Computed values

Compound, Symmetry, System, experiment, Functional, Remark, Result
YIrH₆, F4̄3m, -, -, r2SCAN, -, bulk modulus B0 66 GPa
palladium(II) bromide, Pnnm, temperature: 300, -, r²SCAN+rVV10, -, "highest principal lattice thermal conductivity (LTC) at 300 K from an r2SCAN phonon BTE calculation 4.26 W/(m K); average LTC at 300 K excluding isotope scattering, from r2SCAN Boltzmann transport calculations 1.72 W/(m K); four-phonon scattering fraction for heat-carrying modes at 300 K from the Boltzmann transport equation with r2SCAN 27.5 %; cutoff MFP giving half of the total lattice thermal conductivity at 300 K by the BTE with the r2SCAN meta-GGA 6.5 nm; aa component of the lattice thermal conductivity tensor at 300 K (BTE with r2SCAN force constants) 0.42 W/(m K); b-axis lattice thermal conductivity at 300 K from the Boltzmann transport equation with r2SCAN 0.45 W/(m K)"
RuNbO₅, P1̄, -, -, r2SCAN, -, mean atomic volume 11.5 Å3/atom
Tm2ZrO5, Cmcm, -, -, r²SCAN0, without LO-TO splitting, highest phonon wavenumber at q = 0 (without LO–TO splitting) 742 cm⁻¹
Pd₂AgHg(211) surface, P4/mmm, -, -, r2SCAN, -, work function Φ 4.58 eV
Ba₂SnSbO₆, R3m, -, -, "r²SCAN+rVV10, for the best-conducting or the mean polarisation", -, "interband onset energy (interband ε₂ = 1, best-conducting or average polarisation) 1.72 eV"
Ta₃B₂, P4/mbm, -, "density 15.01 g/cm³ (D5a, tetragonal)", r2SCAN, -, mass density 14.92 g/cc; energy relative to the most stable decomposition products -32 meV per atom; cohesive energy per atom 7.99 eV per atom; DOS at EF 0.24 per eV per atom
TlTaW₂Se₆, P6̄2m, -, -, r²SCAN+rVV10, -, shear modulus 28 GPa; E 70 GPa
LaDyTi₂O₅S₂, Cmmm, -, -, r2SCAN, -, bulk modulus B0 126 GPa
Ti2Ni2Sn, P42/mnm, -, -, r2SCAN, -, bulk modulus B0 158 GPa
α-silver gallium oxide, -, "temperature: 300, carriers: electrons, doping: 19", "band gap 2.38 eV (α, delafossite)", r²SCAN's bands with HSE06's correction to the gap (with spin-orbit coupling), -, calculated band gap with SOC 2.02 eV
lithium disilicate, Aem2, -, "Li2Si2O5 (phase not stated): formation enthalpy -586.8 kcal/mol (single crystal, 298 K)", r2SCAN, -, ΔEf -2.83 eV per atom